Calculations on the (110) surface of Al2Cu2Te3Se (space group C2, No. 5) (top layer Cu, then Te, from the bulk band edges) with HSE06 yield an electron affinity of 3.38 eV.

With HSE06, we obtain for the (112) surface of triclinic bismuth nickelate (top layer O, then O and 2 O, from the bulk band edges) an electron affinity of 5.27 eV.

Calculations on the (101) surface of tetrarooseveltite (bismuth arsenate) (top layer Bi, then O, from the bulk band edges) with HSE06 yield an electron affinity of 2.71 eV.

With r2SCAN, we obtain for the (110) surface of double perovskite barium dysprosium niobate (top layer 2 O, then Ba2DyNbO2, from the bulk band edges) (remark: 4f levels left out) an electron affinity of 2.39 eV.

With HSE06, we obtain for the (111) surface of CuY2O4 (space group Cmce, No. 64) (top layer O, then 2 Cu, from the bulk band edges) an electron affinity of 3.38 eV.

With r2SCAN, we obtain for the (101) surface of Al2BiS4 (space group P4/nnc, No. 126) (top layer a half layer of S, then a half layer of Al, a half layer of S, S, Al, S and Bi, from the bulk band edges) an electron affinity of 3.89 eV.

With HSE06, we obtain for the (100) surface of olivine-type GaYCaO4 (space group Pnma, No. 62) (top layer GaO, then 2 O, from the bulk band edges) an electron affinity of 2.30 eV.

Calculations on the (010) surface of ZnDyCsSe3 (space group Cmcm, No. 63) (top layer Cs, then 2 Se, from the bulk band edges) with HSE06 (remark: 4f levels left out) yield an electron affinity of 0.65 eV.